Simulation summary

SevenNet-0 (machine-learned potential) gives ThNi2 [Fd-3m] (on the lattice of ThIr2) a bulk elastic modulus of 55 GPa.

r²SCAN gives In<sub>2</sub>Ga<sub>3</sub>AlSb<sub>6</sub> [P3m1] a bulk elastic modulus of 49 GPa.